DFT results

Sc5Sn2Si2 (Cmce) | r2SCAN | elastic tensor component C44 37.1 GPa | elastic tensor component C55 44.4 GPa | elastic tensor component C66 23.1 GPa
alpha-LiPrW₂O₈ | r2SCAN | electron effective mass m_n* (density of states) 6.5 m_e | effective density of states for electrons at T = 300 K 4.2e+20 cm^-3 | energy separation between the two lowest conduction bands 0.24 eV | hole mass 5.7 m_e | hole density-of-states effective mass 6.8 m_e | 300 K effective density of valence-band states N_V 4.4e+20 cm^-3
orthorhombic NaGaOS (No. 26) | r2SCAN shifted to the HSE06 gap | RI at 589 nm (along a) 2.06 | refractive index n_b at 589 nm 1.91 | index of refraction along c at a wavelength of 589 nm 1.85
tetragonal Sr₂Rh₃PdSn₄ (No. 115) | r2SCAN | EFG V_zz (Sr) 1.22 ×10²¹ V/m² | asymmetry parameter of the electric field gradient at Sr 0.54 | absolute value of the nuclear quadrupole coupling constant of strontium 9.02 MHz | highest Sr NQR frequency 1.47 MHz | EFG V_zz (Pd) 7.43 ×10²¹ V/m² | asymmetry parameter of the electric field gradient at Pd 0.00